Task: estimate the PBEsol (partly with r²SCAN force constants) + T-matrix and Boltzmann transport result for an interstitial Zn atom in corundum-type gallium oxide (charge +2, defect conc. 1E20 cm-3, w/o free-carrier scattering) (remark: the same calculation in r2SCAN missed its lab check on dopants that give free carriers; the defect's scattering is probably a little low).
Answer: phonon thermal conductivity normal to the c-axis at 300 K 12.0 W m⁻¹ K⁻¹ and κ$_{L}$ ∥ c at 300 K 12.5 W m⁻¹ K⁻¹

Q: What does r²SCAN + T-matrix and Boltzmann transport give for a Na-on-C substitution in 4H-silicon carbide (4H, hexagonal C site, q=+2, 1 unpaired e⁻, Na in a vacancy–interstitial-like position, 1·10²⁰ defects per cm³, free-carrier scattering neglected, orientation average) (remark: this method missed its lab check on dopants that give free carriers; the defect's scattering is probably a little low; leaves out scattering by the defect's spin or reorientation; may not be converged in the phonon mesh)?
A: The LTC at 300 K with a 20 nm boundary MFP is 22.8 W m⁻¹ K⁻¹, the LTC at 300 K with a 100 nm boundary MFP is 44.5 W m⁻¹ K⁻¹ and the LTC at 300 K with a 1000 nm boundary MFP is 71.6 W m⁻¹ K⁻¹.